First-principles data

[r2SCAN+rVV10 with HSE06 band edges] CoGe2(110) contact on ZnO(10-10) (remark: this method failed a lab check: a barrier's change between two metals on one substrate): Schottky barrier height for electrons = 0.12 eV, Schottky barrier height for holes = 2.41 eV
[r2SCAN with HSE06 band edges] interface between Cr3Ge and β-Ga2O3(001) (remark: this method failed its lab check): Schottky barrier height for electrons = 0.72 eV, Schottky barrier height for holes = 3.47 eV
[r2SCAN with HSE06 band edges] interface between Sn and CdS(0001) (remark: this method failed a lab check: a barrier's change between two contacts on one III–V crystal; this method failed a lab check: a barrier's change between two nitrides or other such compounds on Si or Ge): Schottky barrier height for electrons = 0.16 eV, Schottky barrier height for holes = 2.00 eV
[r2SCAN with HSE06 band edges] interface between V3Sb and ZnO(0001) (remark: this method failed its lab check): Schottky barrier height for electrons = -0.85 eV, Schottky barrier height for holes = 3.35 eV
[r2SCAN+rVV10 with HSE06 band edges] Fm-3m Co2FeAl(111) on I-42m Ag2BaGeS4(100) (remark: this method failed a lab check: a barrier's change between two metals on one substrate): Schottky barrier height for electrons = 1.04 eV, Schottky barrier height for holes = 0.59 eV
[r2SCAN with HSE06 band edges] interface between PdCu and Si(110) (remark: this method failed its lab check): Schottky barrier height for electrons = 0.59 eV, Schottky barrier height for holes = 0.53 eV
[r2SCAN+rVV10 with HSE06 band edges] fcc Co(100) contact on tetragonal HfO2(001) (remark: this method failed a lab check: a barrier's change between two metals on one substrate): Schottky barrier height for electrons = 1.83 eV, Schottky barrier height for holes = 4.47 eV
[r2SCAN+rVV10 with HSE06 band edges] P21/m TaSe3(10-1) on I4/mmm Ba2ZnN2(101) (remark: this method failed a lab check: a barrier's change between two metals on one substrate): Schottky barrier height for electrons = 0.81 eV, Schottky barrier height for holes = 0.37 eV
[r2SCAN with HSE06 band edges] interface between NbGe2 and AlN(0001) (remark: this method failed its lab check): Schottky barrier height for electrons = 2.54 eV, Schottky barrier height for holes = 3.07 eV
[r2SCAN+rVV10 with HSE06 band edges] Ni3Sn4(001) contact on LaN(100) (remark: this method failed a lab check: a barrier's change between two metals on one substrate): Schottky barrier height for electrons = -0.31 eV, Schottky barrier height for holes = 0.96 eV
[r2SCAN with HSE06 band edges] interface between Pd3P and Ge(001) (remark: this method failed its lab check): Schottky barrier height for electrons = 0.65 eV, Schottky barrier height for holes = 0.00 eV
[r2SCAN with HSE06 band edges] interface between CrB and c-BN(001) (remark: this method failed its lab check): Schottky barrier height for electrons = 3.35 eV, Schottky barrier height for holes = 2.43 eV
[r2SCAN+rVV10 with HSE06 band edges] single-layer GaTe on an Ir(100) electrode (remark: this method failed a lab check: a barrier's change between two contacts, against spectra): Schottky barrier height for electrons = 0.904 eV, Schottky barrier height for holes = 1.218 eV
[r2SCAN+rVV10 with HSE06 band edges] Ag(001) on top of rhombohedral oxyfluoride-type YOF(0001): Schottky barrier height for electrons = 2.90 eV
[r2SCAN with HSE06 band edges] interface between HfGe2 and GaN(000-1) (remark: this method failed its lab check): Schottky barrier height for electrons = 0.85 eV, Schottky barrier height for holes = 2.31 eV
[r2SCAN with HSE06 band edges] interface between Rh and AlGaSb2(001) (remark: this method failed a lab check: a barrier's change between two contacts on one III–V crystal; this method failed a lab check: a barrier's change between two nitrides or other such compounds on Si or Ge): Schottky barrier height for electrons = 0.59 eV, Schottky barrier height for holes = 0.26 eV
[r2SCAN+rVV10 with HSE06 band edges] monolayer HfSe2 on Al(100) (remark: this method failed a lab check: a barrier's change between two contacts, against spectra): Schottky barrier height for electrons = 0.272 eV, Schottky barrier height for holes = 0.864 eV
[r2SCAN with HSE06 band edges] interface between TaSi2 and Si(110), with segregated Er (remark: this method failed its lab check; 4f levels left out): Schottky barrier height for electrons = 0.28 eV, Schottky barrier height for holes = 0.84 eV
[r2SCAN with HSE06 band edges] interface between IrO2 and AlN(0001) (remark: this method failed its lab check): Schottky barrier height for electrons = 3.68 eV, Schottky barrier height for holes = 1.93 eV
[r2SCAN+rVV10 with HSE06 band edges] single-layer phosphorene on a Nb(100) electrode (remark: the sheet didn't stay whole; this method failed a lab check: a barrier's change between two contacts, against spectra): Schottky barrier height for electrons = 0.866 eV, Schottky barrier height for holes = 0.651 eV
[r2SCAN with HSE06 band edges] interface between YGe and Ge(110): Schottky barrier height for electrons = 0.52 eV, Schottky barrier height for holes = 0.14 eV
[r2SCAN with hybrid band edges] a-Y0.9Zn0.1O1.45 deposited on GaN (remark: a learned potential made the glass; this method failed a lab check: barrier for electrons): conduction band offset (Y0.9Zn0.1O1.45 relative to GaN) = 1.242 eV
[r2SCAN+rVV10 with HSE06 band edges] Mo2C(101) contact on cubic ZrO2(111) (remark: this method failed a lab check: a barrier's change between two metals on one substrate): Schottky barrier height for electrons = 1.39 eV, Schottky barrier height for holes = 3.61 eV
[r2SCAN+rVV10 with HSE06 band edges] Pt(001) on top of orthorhombic perovskite-type SrHfO3(001): Schottky barrier height for electrons = 2.67 eV